Simulation summary

LaYAu4, thin film exposing the (101) face, about 10 Å thick, with Cu for the outermost Au / r2SCAN meta-GGA / work function 3.71 eV
Sc8Ag4Zn3Cd (Fmm2) / r2SCAN meta-GGA / density of states within about 0.4 eV of the Fermi level 0.796 states/eV per atom / energy of mixing from Sc2AgZn and Sc2AgCd in the Pmma structure 6.360 meV/atom
RaAlO6I (P312), neutral O self-interstitial, 27-atom cell / r2SCAN meta-GGA (remark: doubtful: the cell's symmetry or starting geometry may have kept it from a lower structure) / calculated widest gap near the Fermi level 2.179 eV / calculated gap between filled and empty levels 0.000 eV
CaGa3Al (I4mm), Zn-on-Al substitution, 1 in 9 / optB88-vdW (remark: doubtful: it includes the strain energy of another functional's geometry) / substitution energy -0.10 eV
Ti5Ni3 (P4/mmm) / HSE06 hybrid DFT (remark: doubtful: it includes the strain energy of another functional's geometry) / formation energy -0.26 eV/atom
Heusler NbRu2Al, Bi-on-Nb substitution, 12.5% Bi / HSE06 hybrid DFT / density of states within about 0.4 eV of the Fermi level 0.023 states/eV per atom
AuSnInSe3 (Cmcm), Pb-on-Sn substitution, 1 in 6 / MACE-MPA-0 (machine-learned potential) / substitution energy -0.18 eV
Cs3PoSe (P-6), As substituting for Po (site 2 of 2), 1 in 6 / PBE0 / calculated gap between filled and empty levels 1.914 eV / net spin moment of the cell 1 μB / largest spin moment on one atom 0.336 μB
Rb6TeSF2 (Fm-3m) / r2SCAN meta-GGA / volume 31.9 Å³/atom
Ga7P6As (R3), Si-on-Ga substitution (site 3 of 3), 1 in 14 / r2SCAN+D3(BJ) / substitution energy 1.70 eV
Ga6PAs5 (P-4m2), neutral Ga monovacancy (site 2 of 3), 24-atom cell, from the pure elements / HSE06 hybrid DFT (remark: doubtful: it includes the strain energy of another functional's geometry) / formation energy 4.21 eV
BaAuAl6 (P4/mmm), Ga-on-Al substitution (5-fold site), 1 in 24 / r2SCAN meta-GGA / substitution energy -0.50 eV
MoSi2-type Au2Al (I4/mmm), Mg-on-Al substitution, 1 in 9 / v2-sregTM / density of states within about 0.4 eV of the Fermi level 0.244 states/eV per atom
Sc3AlO6 (C2/m), neutral O monovacancy (3-fold site), 40-atom cell / HISS / calculated widest gap near the Fermi level 4.069 eV / calculated gap between filled and empty levels 1.829 eV
Cd4SnSe5 (I4/mmm) / r2SCAN meta-GGA / formation energy -0.60 eV/atom
TaRh5Ga4 (P4/mmm) / GGA-PBEsol / lowest optical phonon at the zone centre (negative if imaginary) 54.99 cm⁻¹
Ba3YHf2O9 (P-3m1), neutral Hf monovacancy, 30-atom cell / r2SCAN meta-GGA / density of states within about 0.4 eV of the Fermi level 0.992 states/eV per atom
TiMo2S6 (Cm) / GFN1-xTB (tight binding) (remark: doubtful: it relaxed to a cell whose proportions differ from the given one's by over 8%) / density of states within about 0.4 eV of the Fermi level 0.508 states/eV per atom
LuCoH3(100) (Cmcm), 7.1 Å film / GGA-PBEsol / ionization energy 3.44 eV
CsMgTlCl6(11-20) (P312), 9.9 Å film / r2SCAN meta-GGA / surface energy 0.19 J/m2
TlHBr2(100) (I4/mcm), 7.3 Å film / HSE06 hybrid DFT / calculated smallest direct gap 3.878 eV
Fe2Co2Al(0001) (R-3m), 8.3 Å film / r2SCAN meta-GGA (remark: doubtful: it includes the strain energy of another functional's geometry) / surface energy 2.70 J/m2
Co2SnGe(001) (P21/c), 10.7 Å film / GGA-PBEsol / calculated band gap 0.00 eV
WSi2C3 (I-4m2) / GGA-PBEsol / volume 11.2 Å³/atom